Crystal; System; Method; Remark; Stable charge across the gap of amorphous InGaZnO4 [e]
substitutional N on an O site with added F near the amorphous Al₂O₃/amorphous InGaZnO₄ interface; 0.2 Å into the a-InGaZnO₄ from interface 1; DFT-r2SCAN; "one site in one model; shallow levels aren't counted; includes a wider rearrangement of the stack; its depth differs with its charge"; 4
O vacancy with 2 added F near the a-SiO₂/a-InGaZnO₄ interface (model 2); 3.2 Å into the a-InGaZnO₄ from interface 1; DFT-r2SCAN; "one site in one model; shallow levels aren't counted; includes a wider rearrangement of the stack"; 0.00
an O vacancy with added H near the interface of amorphous HfO2 on amorphous InGaZnO4; 5.7 Å into the amorphous HfO2 from interface 1; DFT-r2SCAN; "one site in one model; shallow levels aren't counted; the passivant doesn't stay bonded at the defect; includes a wider rearrangement of the stack"; 3